crystal & space group & case & method & remark & highest Γ-point phonon frequency [cm-1] \\
\hline
Hf2ZrSe6 & P-31m, #162 & under 3 GPa & PBE+D3(BJ) & without LO-TO splitting & 244 \\
RuScAl2O6 & R3, #146 & - & SevenNet-0 (machine-learned potential) & without LO-TO splitting & 611 \\
InGaO3 & R3c & - & r²SCAN & without LO-TO splitting & 657 \\
calcium lanthanum sulfide & I-42d, #122 & (001) in-plane biaxial strain of -2% & PBEsol & without LO-TO splitting & 300 \\
B2 AuZn & Pm-3m & -3.6% biaxial strain in the (001) plane & SevenNet-0 (machine-learned potential) & without LO-TO splitting & 121 \\
ordered Mg0.5Zn0.5Cl2 & P2/m, #10 & - & PET-OMat-S+D3(BJ) (machine-learned potential) & without LO-TO splitting & 331 \\
CoPt3Ge2Si2 & Pm, #6 & - & MACE-MPA-0 (machine-learned potential) & without LO-TO splitting & 345 \\
Pb2HfSnO6 & Pmm2 & - & MACE-MPA-0 (machine-learned potential) & without LO-TO splitting & 678 \\